Q: What does harmonic transition-state theory on r2SCAN+rVV10//rev-vdW-DF2 give for the reaction cyclo[CH2CHCHCHCHCH]* → C6H6* + H* on Si/Ti-terminated Ti5Si3(0001) (remark: the same calculation in rev-vdW-DF2 missed its lab check on barriers; run without spin, with rev-vdW-DF2's change with spin added; the program warned about an electronic state)?
A: The log10 of the rate constant of the forward reaction in s⁻¹ at 200 °C is 7.7, the log10 of the rate constant of the forward reaction in s⁻¹ at 300 °C is 8.7, the log10 of the rate constant of the forward reaction in s⁻¹ at 400 °C is 9.5 and the base-10 logarithm of the per-site reverse rate constant in s⁻¹ at 300 °C and unit coverages is -4.4.

Q: What does LAK on r2SCAN geometries give for a Zn atom (bonded to 5 O at 2.00 to 2.17 Å) in amorphous In-Ga-Zn-O (In:Ga:Zn = 5:1:3) (sample 5, generated by quenching, no defect introduced) (remark: such values missed their lab check; a learned potential made the glass)?
A: The ⁶⁷Zn quadrupole coupling C_Q (eQV_zz/h) is -21.6 MHz.

Q: What does r2SCAN ΔSCF on r2SCAN+rVV10 geometries give for an F atom (bonded to N; one of 3 alike) of intact adsorbed NF3 on hydroxylated m-HfO₂(001) at a bridging OH coverage of 7.6 nm⁻² (surface coverage 0.95 nm⁻²) (remark: its lab check passed, but had no case like this; at best metastable, as a reacted form is lower; less sure, as electrons probably drifted into a level that the hole pulls down)?
A: The F 1s BE (vs. E_vac of the adsorbate-free surface, one-point calibration to experiment) is 693.58 eV.

Q: What does ωB97M-V//r2SCAN+rVV10 give for the reaction Mn* + 2 Cl* + CNCH3(g) → Mn vacancy + MnCl2(CNCH3)(g) at a top Mn atom (originally bonded to 5 Cl) on MnCl₂(101̄4) facet (lateral cell area of 1.58 nm²) (remark: not checked against measurements)?
A: The overall reaction energy per removed atom is 2.16 eV.

Task: estimate the r2SCAN+rVV10 result for an O atom (in C3NiO3; bonded to C; one of 3 alike) of the adsorbed product of the step Ni(CO)4 → Ni(CO)3* + CO on surface-hydroxylated (0001) α-Al₂O₃ (areal density of bridging OH = 15.3 nm⁻²) (surface coverage 0.73 nm⁻²) (remark: the product may have lower forms).
Answer: bond length d(O-C) 1.15 Å and z coordinate relative to the highest non-hydrogen atom of the slab without adsorbate 3.0 Å

Q: What does rev-vdW-DF2 give for TiI₄(g) + 4 SiH₂Cl₂(g) → TiSi₂(s) + 2 SiI₂(g) + 8 HCl(g) (remark: this method missed its lab check, putting depositions too far uphill)?
A: The reaction energy (electronic) is 8.59 eV, the reaction free energy at 200 °C with each gas at 1 bar is 5.26 eV, the reaction free energy at 300 °C with each gas at 1 bar is 4.61 eV and the reaction free energy at 400 °C with each gas at 1 bar is 3.96 eV.

Q: What does DFT-LDA give for (Zn, Hf) co-doped layered hexagonal Al₀.₇₅Sc₀.₂₅N with 4.17% Zn and 4.17% Hf on the cation sites, layers held flat (σ = 0, single SQS configuration, Al₃₂Sc₁₂Hf₂Zn₂N₄₈) (remark: not checked against measurements)?
A: The unit-cell edge length a is 3.398 Å and the c-axis length is 4.245 Å.

Task: estimate the LAK on r2SCAN geometries result for an O atom (bonded to 2 In and 2 Ga at 1.98 to 2.19 Å) in In-Ga-O in the amorphous phase (In:Ga at. ratio 2:1) (sample 4, generated by quenching, no defect introduced) (remark: such values missed their lab check; a learned potential made the glass).
Answer: ¹⁷O quadrupole coupling constant (C_Q) 1.72 MHz

Q: What does HSE06 at r2SCAN's lattice give for the H interstitial next to an As vacancy defect in cubic boron arsenide (space group F4̄3m, cubic) (charge +1, C3v symmetry, local vibrational mode: the highest of 3 found about its light atoms, mainly a stretch of B-H)?
A: The harmonic vibrational frequency (64-site supercell, single k-point) is 2480 1/cm.

Task: estimate the r2SCAN+rVV10 result for one triplet O2 molecule in vitreous MgSiO₃ (at one cell's bottleneck, in a ring of 2 Mg, 4 Si and 6 O atoms, centred 1.97 Å from the nearest atom of the undisturbed glass, closest contact O to O 2.25 Å) (remark: a learned potential made the glass; bonds of the glass change; the search can miss sites where the gas takes an electron or reacts; a lower path may be missing).
Answer: length of the jump through the saddle point 3.8 Å, maximum net displacement of a glass atom in the jump over the barrier 0.5 Å, ETS − E(shallower site) for that single hop at coarser settings 0.45 eV and energy barrier for that single jump from its lower-energy side at coarser settings 1.55 eV

Task: estimate the r²SCAN result for a Ta-on-Hf substitution next to an Al-on-Zr substitution in ordered Hf₀.₅Zr₀.₅O₂ (space group Pc, monoclinic) (polar orthorhombic phase, Hf and Zr in alternate (001) planes, charge -2, atom: Ta with 6 O at 1.98 to 2.19 Å and 1 Zr at 2.91 Å, part of the defect).
Answer: ground-state Bader charge of Ta 2.31 e

Q: What does LAK on r2SCAN geometries give for a Zn atom (bonded to 4 O; 2.86 Å from the defect) at interstitial H (charge +1; as a hydroxyl; nearest metals Zn at 2.5 Å, Zn at 2.5 Å, In at 2.6 Å, Zn at 2.9 Å and Zn at 2.9 Å) in In-Zn-O in the amorphous phase (In:Zn at. ratio 1:1) (remark: such values missed their lab check; a learned potential made the glass)?
A: The ⁶⁷Zn quadrupole coupling C_Q (eQV_zz/h) is 27.3 MHz.

Task: estimate the r2SCAN on r2SCAN+rVV10 geometries result for chlorine-doped 2H-MoSe₂ (P63/mmc) at a doping level of 3.2×10²⁰ atoms/cm³ (1% Se-site substitution) (bulk layered material, dopants in the neutral charge state, periodically repeated, pristine-host r2SCAN+rVV10 cell, 3m point symmetry at the dopant site, without SOC) (remark: not checked against measurements; another form is close in energy, and other methods may prefer it).
Answer: energy of the conduction valley at 0.25 of the way from K to H relative to the band edge in the undoped host 0.179 eV, doped-minus-undoped energy of the conduction valley at 0.25 of the way from K to H relative to the conduction band edge 0.043 eV, valence-band maximum minus the K valence-valley energy, undoped host 0.323 eV and doping-induced change in the K valence valley depth beneath the valence band top -0.005 eV

Task: estimate the HSE06 on r2SCAN geometries result for a Zn atom (bonded to 5 O; 2.50 Å from the defect) at interstitial H (charge +1; as a hydroxyl; nearest metals Zn at 2.2 Å, Zn at 2.3 Å, Zn at 2.5 Å, Zn at 2.7 Å and Zn at 2.7 Å) in amorphous In-Zn oxide (In:Zn = 1:3) (remark: such values missed their lab check; a learned potential made the glass).
Answer: ⁶⁷Zn quadrupole coupling C_Q (eQV_zz/h) 21.6 MHz

Task: estimate the r2SCAN on r2SCAN+rVV10 geometries result for a surface W atom (bonded to 10 W, and to N of the adsorbate; 0.2 Å above the adsorbate-free surface's top heavy atom; one of 3 alike) beside intact adsorbed Zr(NMe2)4 on bare W(110) surface (surface coverage 0.88 nm⁻²) (remark: at best metastable, as a reacted form is lower).
Answer: Bader charge on W in the ground state 0.17 e, Bader charge of W with the core hole (hole charge included) -0.43 e and difference between the highest and lowest initial-state W 4f7/2 shifts of like atoms 0.11 eV

Q: What does r2SCAN+rVV10 give for NH2 adsorbed on hydroxylated MgO(111), with 13.1 bridging OH per nm² (coverage 1.09 per nm², intact)?
A: The Bader charge on the adsorbate (net, positive for electron loss) is -0.03 e, the vacuum-level change caused by the adsorbate is 0.43 eV and the unsigned net spin moment of the adsorbate by Hirshfeld population analysis is 0.96 Bohr magnetons.

Q: What does r2SCAN + T-matrix give for a Co-on-Sn substitution in rutile tin dioxide (uncharged, spin magnetic moment 1 μB) (remark: not checked against measurements; leaves out scattering by the defect's spin or reorientation)?
A: The frequency of the lowest phonon-scattering resonance, sharp or broad, determined from scattering phase shifts is 4.5 THz.

Q: What does r2SCAN+rVV10 give for a surface Ti atom (bonded to H and 9 Ti, and to 2 O of the adsorbate; 0.1 Å below the adsorbate-free surface's top heavy atom) beside reacted HCOOH (split into CHO2 (on Ti) and H (on Ti)) on bare Ti(0001) surface (surface coverage 0.84 nm⁻²) (remark: other products may be lower)?
A: The bond length d(Ti-H) is 2.01 Å, the shortest Ti-Ti bond distance is 2.71 Å, the largest bond length d(Ti–Ti) is 3.09 Å, the distance from Ti to the nearest O atom of the adsorbate is 2.09 Å and the distance from Ti to its farthest bonded O neighbour in the adsorbate is 2.15 Å.

Q: What does r²SCAN give for La on Cu's site in Cu (space group Fm-3m)?
A: The net Bader charge of lanthanum is 1.12 e, the La magnetic moment is 0 Bohr magnetons, the trace of the relaxation volume tensor is 22.9 Å3 and the closest La-Cu contact is 2.73 Å.

Task: estimate the RPBE result for a single W adatom on Ta(110) with Pt in a quarter of its top layer (remark: not checked against measurements; the added element's arrangement is assumed).
Answer: activation energy for adatom hopping along the easiest direction 1.544 eV and activation barrier for atomic exchange between the adatom and the surface layer 1.041 eV

Q: What does PBE0-D3(BJ)//ωB97X-D3(BJ) give for an intermediate in the gas-phase ligand-exchange reaction ReF₆ + BCl₃ → ReClF₅ + BCl₂F (2S+1 = 2, both reacting bonds (old and new) present) (remark: not checked against measurements; strong spin-orbit coupling is left out)?
A: The enthalpy at 298 K with respect to the infinitely separated reactants is 50.0 kJ mol⁻¹.

Q: What does LAK on r2SCAN geometries give for an O atom (bonded to 2 Ga and 1 Zn; 2.66 Å from the defect) at an O vacancy with one H 2.2 Å away (charge -1; as H on metal; the missing O was bonded to 2 In and 1 Zn; the metals nearest to the vacant site are Zn at 1.7 Å, In at 2.0 Å, In at 2.4 Å, Zn at 2.9 Å and Ga at 3.5 Å) in amorphous In-Ga-Zn-O (In:Ga:Zn = 2:1:2) (remark: such values missed their lab check; a learned potential made the glass; metals trap two of the electrons, and in HSE06 such forms are almost never as stable as charge +1)?
A: The ¹⁷O quadrupole coupling constant (C_Q) is 5.67 MHz.

Task: estimate the rev-vdW-DF2 result for a parallel bilayer of MoSi2N4 sliding from AbBcBbA BcCaCcB to AbBcBbA CaAbAaC stacking (at -4% biaxial strain, sites lettered from the bottom, anions in capitals) (remark: not checked against measurements).
Answer: Frenkel-Kontorova shear soliton energy 1.389 eV/nm, tensile-type domain boundary energy (Frenkel-Kontorova) 2.420 eV/nm and width of a tensile domain wall in the Frenkel–Kontorova model 14.89 nm

Q: What does optB88-vdW//rev-vdW-DF2 give for the step HCOOH* → COOH* + H* on TMM-precovered Ru(101̄5) (2.2 TMM/nm²) (1.35 nm² cell, tmm: trimethylenemethane) (remark: the same calculation in rev-vdW-DF2 missed its lab check on clean surfaces' barriers; the layer has a lower arrangement that the search missed; the barrier may be too high, as the path starts above the reactants' lowest state; counts from the reactant's rearranged layer; the top may be too high, as its layer is in a higher form than the reactant's; the search may have missed a lower arrangement of the layer; any barrier to entering the layer is left out)?
A: The energy of the activated complex relative to the reactant in the gas phase is -0.68 eV.